Simulation summary

[PET-OMat-S (machine-learned potential)] Mn2SSe (R-3m), neutral Se-on-S antisite, 28-atom cell, from the pure elements: defect formation energy = 0.37 eV
[DFT (PBE)] Co₄Al₃Fe (#229), neutral point defect Al_Co, 32-atom cell, from the pure elements: defect formation energy = 0.92 eV
[DFT (PBE)] Sr₂PdO₃ (#71), neutral point defect V_O (next to 2 Pd), 30-atom cell, from the pure elements: defect formation energy = 2.52 eV
[PET-OMat-S (machine-learned potential)] L12 TaIr₃, neutral point defect V_Ir, 32-atom cell, Ir-rich: defect formation energy = 3.13 eV
[DFT (PBEsol)] Cd₃ZnS₂Se₂ (#156), neutral point defect V_S (next to 1 Cd and 3 Zn), 32-atom cell, from the pure elements: defect formation energy = 2.87 eV
[DFT (PBEsol)] antiperovskite Ca₃SnO (#221), neutral point defect V_Sn, 35-atom cell, from the pure elements: defect formation energy = 4.19 eV
[DFT (PBE)] Ge₁₁C (#156), neutral point defect V_Ge (site 11 of 11), 36-atom cell, C-rich: defect formation energy = 2.01 eV
[r2SCAN meta-GGA] Mg₂Zn₅O₇ (#160), neutral point defect V_Zn (site 3 of 5), 42-atom cell, from the pure elements: defect formation energy = 6.09 eV